Computed values

When cubic HfN(100) on tetragonal SnF<sub>4</sub>(001) is calculated with r2SCAN+rVV10, the minimum interfacial distance is 1.92 Å and the potential step due to the interface dipole is -4.72 eV.
When rhombohedral PdCoO<sub>2</sub>(0001) on orthorhombic InVO<sub>4</sub>(001) is calculated with r2SCAN+rVV10, the minimum interfacial distance is 1.96 Å and the potential step due to the interface dipole is -1.14 eV.
We ran r2SCAN+rVV10 on cubic NiMnSb(111) on trigonal Er<sub>2</sub>O<sub>2</sub>Se(0001) and found that its minimum interfacial distance is 2.10 Å and its potential step due to the interface dipole is 0.341 eV.
When cubic K(110) on tetragonal NiSi<sub>3</sub>P<sub>4</sub>(102) is calculated with r2SCAN+rVV10, the minimum interfacial distance is 2.97 Å and the potential step due to the interface dipole is -2.75 eV.
We ran r2SCAN+rVV10 on tetragonal In(101) on monoclinic Co<sub>2</sub>Al<sub>9</sub>(101), lattice match 2 and found that its minimum interfacial distance is 2.50 Å and its contact potential difference is -0.224 eV.
When Cmcm YGe3(010) on Cmc21 Ca3Ti2O7(100) is calculated with r2SCAN+rVV10, the minimum interfacial distance is 2.17 Å and the potential step due to the interface dipole is 1.50 eV.
When TaN(10-11) [P-62m] on cubic CsPbF<sub>3</sub>(100) is calculated with r2SCAN+rVV10, the minimum interfacial distance is 1.96 Å and the potential step due to the interface dipole is 0.853 eV.
When tetragonal Hf<sub>3</sub>Te<sub>2</sub>(001) on cubic CaO(100) is calculated with r2SCAN+rVV10, the minimum interfacial distance is 3.48 Å and the potential step due to the interface dipole is 0.300 eV.